DFT results

Compound, Space group, Functional, Volume [Å³/atom]
CsLaCdCl6, P312, HSE06, 37.7